According to r2SCAN, the (111) face of Zn8Be8Ge15OsN32 (P-4) (remark: may be polar) has an E_surf of 2.2 J m⁻². According to r2SCAN, the (0001) surface of Ba4Ir9O27 (P-3m1) has an E_surf of 0.4 J m⁻². At the r2SCAN level, the (101) face of HfTaSi (Pnma) shows an E_surf of 2.4 J m⁻². According to r2SCAN, the (001) face of CsSrI3 (Cmcm) has an E_surf of 0.2 J m⁻². According to r²SCAN+rVV10, the (10-11) surface of K2TaNbTe4 (P-6m2) (remark: may be polar) has an E_surf of 0.5 J m⁻². At the r²SCAN+rVV10 level, the (0001) face of B3S3Cl3 (P63/m) shows an E_surf of 0.1 J m⁻². At the r2SCAN level, the (011) face of Nb4Al (Fmmm) shows an E_surf of 2.2 J m⁻². According to r2SCAN, the (01-15) surface of Ba3Si6O12N2 (R-3) has an E_surf of 1.0 J m⁻². According to r2SCAN, the (001) face of AlOF (Pnma) has an E_surf of 1.3 J m⁻². According to PBEsol, the (321) face of KNi2P4 (I4/mmm) (non-spin-polarized) has an E_surf of 0.8 J m⁻². At the r2SCAN level, the (131) face of BaPtAs2 (Cmcm) shows an E_surf of 0.6 J m⁻². At the r²SCAN+rVV10 level, the (012) face of Cs12Ag5BiCuV5Te24 (P1) shows an E_surf of 0.2 J m⁻². According to LDA, the (100) face of pyrite-type NiAs2 (non-spin-polarized) has an E_surf of 1.1 J m⁻². According to r²SCAN+rVV10, the (11-24) face of Ca2NiCuAs2 (P-6m2) (non-spin-polarized) has an E_surf of 1.2 J m⁻². According to r²SCAN+rVV10, the (110) face of Fr2SrF4 (Pbam) has an E_surf of 0.3 J m⁻². According to r2SCAN, the (120) face of ZnBeS2 (Pna21) has an E_surf of 0.6 J m⁻². According to r²SCAN+rVV10, the (60-1) surface of SbI (C2/m) has an E_surf of 0.1 J m⁻². At the r²SCAN+rVV10 level, the (102) surface of RhCuZn2Sb2 (I-42d) shows an E_surf of 1.1 J m⁻². At the r2SCAN level, the (100) face of CaNb2Se4 (Pbcn) (remark: may be polar) shows an E_surf of 1.0 J m⁻². At the r²SCAN+U+rVV10 level, the (130) surface of CuO2 (Pnnm) (remark: may be polar) shows an E_surf of 0.8 J m⁻². According to r²SCAN+rVV10, the (310) face of Ag2CdGeS4 (Pna21) (remark: perhaps lowered by a distortion) has an E_surf of 0.5 J m⁻². According to r²SCAN+rVV10, the (10-12) face of ScGaS3 (P31c) (remark: perhaps lowered by a distortion) has an E_surf of 0.8 J m⁻². At the r2SCAN level, the (101) face of Na6WN4 (P42/nmc) shows an E_surf of 0.7 J m⁻². According to r²SCAN+rVV10, the (110) face of Tl(OH)F2·H2O (Cm) has an E_surf of 0.5 J m⁻². According to r2SCAN, the (11-2) face of Rb2Cu2ThS4 (C2/m) has an E_surf of 0.4 J m⁻². At the r²SCAN+rVV10 level, the (001) surface of Tl2WO4 (C2221) (remark: may be polar) shows an E_surf of 0.4 J m⁻². According to r2SCAN, the (10-10) face of Ni3Si (P63/mmc) (non-spin-polarized) has an E_surf of 2.1 J m⁻². According to r2SCAN, the (001) face of Ti4Tc4Si7 (I4/mmm) has an E_surf of 2.1 J m⁻². According to r²SCAN+rVV10, the (105) face of BiSc5Te4 (Immm) has an E_surf of 0.6 J m⁻². According to r2SCAN, the (010) surface of Sc2PtAs (Cmcm) has an E_surf of 0.6 J m⁻². According to r2SCAN, the (110) face of YPd4AgHg (I-4m2) has an E_surf of 1.1 J m⁻². At the r2SCAN level, the (101) face of YPd (Cmcm) shows an E_surf of 1.2 J m⁻².